Formula & Method & Specific surface energy [J/m²] \\
\hline
1:2 ordered perovskite Ba3CaNb2O9(01-12) surface & DFT-r2SCAN & 0.83 \\